Simulation summary

β-Ga2O3 (C2/m) with substitutional Cl_O at a concentration of 1.6×10²¹ cm⁻³ (2.78% of O sites) (periodic array of neutral dopants, site beside 3 Ga (1 of them tetrahedral), at the undoped r2SCAN lattice, site symmetry m, no spin-orbit coupling) was studied in TASK on r²SCAN geometries (remark: not checked against measurements), where its calculated undoped band-gap energy Eg0 equals 4.058 eV. Within LAK on r²SCAN geometries, β-Ga2O3 (C2/m) with substitutional Mo_Ga at a concentration of 1.6×10²¹ cm⁻³ (4.17% of Ga sites) (periodic array of neutral dopants, site beside 6 O, at the undoped r2SCAN lattice, no spin-orbit coupling) (remark: not checked against measurements) is found to have a calculated undoped band-gap energy Eg0 of 3.243 eV. Within r2SCAN, Al-doped 4H-SiC (P6₃mc, 0.781% of Si sites substituted, 3.8×10²⁰ cm⁻³) (periodic array of neutral dopants, site beside 4 C (hexagonal), at the undoped r2SCAN lattice, site symmetry 3m, no spin-orbit coupling) (remark: not checked against measurements) is found to have a calculated undoped band-gap energy Eg0 of 2.605 eV. Br-substituted 2H-WS2 (P63/mmc, 2.08% of S replaced, N_Br = 7.7×10²⁰ cm⁻³) (bulk layered crystal, periodic array of neutral dopants, at the undoped r2SCAN+rVV10 lattice, no spin-orbit coupling) was studied in r²SCAN on r²SCAN+rVV10 geometries (remark: not checked against measurements), where its calculated undoped band-gap energy Eg0 equals 1.149 eV.